First-principles data

Zr3NbGa2N2 [P3m1]
functional: RPA@r2SCAN
formation energy from the elements: -1.1 eV per atom

ordered In2S0.5Se2.5 [C2/m, No. 12]
functional: vdW-DF
remark: doubtful: it includes the strain energy of another functional's geometry
formation energy from the elements: -0.4 eV per atom

WZr2TiN4 [Pmm2, No. 25]
functional: GAM
formation energy from the elements: -0.6 eV per atom

CaSiAs2 [I-42d, No. 122]
functional: DFT (r2SCAN)
formation energy from the elements: -0.7 eV per atom

h-boron nitride
functional: r2SCAN+rVV10
formation energy from the elements: -1.4 eV per atom
experiment: formation enthalpy -60.7 kcal/mol (hexagonal, 298 K, combustion calorimetry)

AsAlNP [P2221, No. 17]
functional: PET-OMAD-S (machine-learned potential)
formation energy from the elements: -0.1 eV per atom

ordered Cs0.2K0.8F [C2/m, No. 12]
functional: r2SCAN+D3(BJ)
remark: doubtful: it includes the strain energy of another functional's geometry
formation energy from the elements: -2.9 eV per atom

AgZrZnSn [Pmmm, No. 47]
functional: BLYP
remark: doubtful: it includes the strain energy of another functional's geometry
formation energy from the elements: -0.2 eV per atom

ordered Ge0.7Si0.3 [R3m, No. 160]
functional: PET-OMAD-S (machine-learned potential)
formation energy from the elements: 0.0 eV per atom

Ti3Au [I4/mmm]
functional: DFT (PBEsol)
formation energy from the elements: -0.3 eV per atom

LiNaO [P4/nmm]
functional: RPA@r2SCAN
formation energy from the elements: -1.4 eV per atom

MoPtNi2 [Pmm2, No. 25]
functional: DFT (PBEsol)
formation energy from the elements: -0.1 eV per atom

ordered Sn0.25Si0.75O2 [Pmmm, No. 47]
functional: DFT (LDA)
formation energy from the elements: -2.7 eV per atom

Cd3S2Se [P31m, No. 157]
functional: PET-OMat-S (machine-learned potential)
formation energy from the elements: -0.6 eV per atom

dicalcium aluminate (Ca2Al2O5) [Fmmm, No. 69]
functional: SCAN+rVV10
formation energy from the elements: -3.4 eV per atom
experiment: Ca2Al2O5 (amorphous): formation enthalpy -695 kcal/mol (298 K, glass)

Hf2VMo2 [R-3m, No. 166]
functional: BLYP
formation energy from the elements: 0.0 eV per atom